compound & space group & case & theory & result \\
\hline
ZrCo2BSi & I4mm & Pd substituting for Co, 1 in 10 & hybrid DFT (HSE06) & mean density of states in a window of roughly ±0.4 eV centred on E$_{F}$ 0.288 states/eV per atom \\
1T-NiLi$_{2}$O$_{2}$ & - & (0001) surface, 14.8 Å thick film & hybrid DFT (HSE06) & E$_{vac}$ − E$_{VBM}$ 3.95 eV \\